| formula | space group | case | functional | cell volume per atom [Å^3/atom] |
|---|---|---|---|---|
| Al2In4P5As | P3m1 | biaxially strained by +0.8% in the (0001) plane | r²SCAN | 24.6 |